[LDA] Cd3HgS3Te (Cm, no. 8): average volume per atom = 26 Å³ per atom
[PBEsol] SnSi7 (R3m): wavenumber of the lowest-lying optical phonon at the Brillouin zone centre (negative if imaginary) = 58.48 1/cm, average lattice thermal conductivity at room temperature = 36.26 W/m-K, in-plane (⊥ c) lattice thermal conductivity at room temperature = 47.44 W/m-K, average κL at room temperature (isotopically pure) = 39.47 W/m-K